Calculated properties

formula, space group, case, method, remark, result
a-Ga-Zn-O (cation ratio Ga:Zn = 2:1), -, "Ga atom (bonded to 4 O; 3.68 Å from the defect) at an O vacancy (charge +2; the missing O was bonded to 3 Ga; nearest metals Ga at 2.5 Å, Ga at 3.3 Å, Zn at 3.3 Å, Zn at 3.4 Å and Ga at 3.5 Å)", r2SCAN, "such values missed their lab check; a learned potential made the glass; includes a lasting rearrangement of the glass; the sign means little, as η is near 1", quadrupole coupling C_Q of ⁷¹Ga 19.7 MHz; field-gradient asymmetry η 0.90
"hydroxylated anatase TiO2(001), with 4.7 terminal OH per nm²", -, "reaction O-H* + SiH2Cl2 → O-SiH2Cl* + HCl (first ligand exchange), 1.28 nm² cell", HSE06-D3(BJ)//r2SCAN+rVV10, r2SCAN+rVV10 missed its lab check on barriers; other bonds change too; the saddle covers only part of the step, "transition-state energy (relative to the separated reactants) -0.11 eV; overall barrier (largest rise from any state to a later one, desorption included) 0.65 eV"
the reaction SiF2I2* → SiFI2* + F* on Ni/Si-terminated NiSi(010) (axes b < a < c), -, -, RPBE//rev-vdW-DF2, not checked against measurements, reaction energy (each species adsorbed separately) -0.95 eV
gaseous SH(OEt), -, name: ethoxohydridosulfur, binary-encounter-Bethe (BEB) theory on Hartree-Fock orbitals with an ωB97M-V threshold, this method missed its lab check, peak total electron-impact ionization cross section 10.4 Å²
cristobalite-like GeSe2, I-42d, Mn on Ge's site, r2SCAN+rVV10 with HSE06 band edges, such peaks were too low in GaN; this method missed its lab check on levels, emission peak if radiative (hole capture at charge -2) 1.33 eV
a-In-Zn-O (cation ratio In:Zn = 1:1), -, "Zn atom (bonded to 3 O and 1 H; to 4 O without the defect; 1.98 Å from the defect) at an O vacancy holding one H (charge +1; as H on metal; the missing O was bonded to 1 In and 3 Zn; nearest metals In at 1.8 Å, Zn at 2.1 Å, Zn at 2.3 Å, Zn at 3.1 Å and Zn at 3.3 Å)", r2SCAN, such values missed their lab check; a learned potential made the glass; includes a lasting rearrangement of the glass, quadrupole coupling C_Q of ⁶⁷Zn -37.0 MHz; field-gradient asymmetry η 0.78
β-Si3N4, No. 176, "Zn interstitial (Zn_{i}), neutral defects, 1 × 10²⁰ cm⁻³, directionally averaged", HSE06 (partly with r2SCAN force constants) + T-matrix and Boltzmann transport, "the same calculation in r2SCAN missed its lab check; this method makes the pure crystal's conductivity far too high; rough, as an atom is too loosely held to be harmonic", lattice thermal conductivity at 200 K 170 W/(m K); lattice thermal conductivity at 400 K 89.0 W/(m K); lattice thermal conductivity at 600 K 60.5 W/(m K)
hydroxylated monoclinic HfO2(-111) (2.3 terminal and 2.3 bridging OH per nm²) with OH replaced by F at 4.6 per nm², -, "recoil ejection of HfF from the surface, one trajectory at a recoil energy of 19.54 eV, collective outward-normal kick to HfF including bridging ligands, 5 Hf-O, 1 Hf-F and 1 F-Hf surface bonds, Hf 1.19 Å below the highest atom, 1.31 nm² cell, 0 K", r2SCAN molecular dynamics, "may be off, as the trajectory didn't conserve energy well", gain in potential energy (at 13.5 fs) 2.22 eV; gain in potential energy (at 24.76 fs) 4.52 eV; gain in potential energy (at 39.91 fs) 7.44 eV; gain in potential energy (at 57.35 fs) 9.83 eV; gain in potential energy (at 78.63 fs) 10.72 eV; gain in potential energy (at 112.2 fs) 11.95 eV
gas-phase ion-pair formation e⁻ + S(NEt2)2 → S(NEt2)⁻ + NEt2⁺ (rearranged) + e⁻, -, -, ωB97M-V//ωB97X-D3(BJ), not checked against measurements, thermochemical threshold energy at 0 K 5.85 eV
a-Ga-Zn-O (cation ratio Ga:Zn = 1:5), -, "Zn atom (bonded to 4 O at 1.98 to 2.04 Å) (the lower in coupling of 2 such), no defects, quench #6", LAK on r2SCAN geometries, such values missed their lab check; a learned potential made the glass, quadrupole coupling C_Q of ⁶⁷Zn 22.4 MHz
zinc-blende GaAs, F-43m, "Zn on Ga's site, in its lowest form at each charge", r2SCAN, -, "relaxation volume (charge -1, Fermi level at the valence band top) -1.3 Å³; relaxation volume (charge -1, Fermi level at the conduction band bottom) -19.1 Å³; slope of the formation energy with tensile biaxial strain in the (001) plane (charge -1, Fermi level at the valence band top) 7 meV/%; slope of the formation energy with tensile strain under uniaxial stress along [110] (charge -1, Fermi level at the valence band top) 3 meV/%"
α-quartz SiO2(0001) with 9.7 geminal silanols per nm², -, "etch step (*O)2SiCl2 + HCl(g) → (*O)SiCl3 + *OH (HCl breaking the Si-O back bond), 1.44 nm² cell", HSE06-D3(BJ)//r2SCAN+rVV10 with a ωB97M-V cluster correction, not checked against measurements, adsorption energy before reaction (negative if bound) -0.26 eV; reaction energy (from the separated reactants to the product) 0.96 eV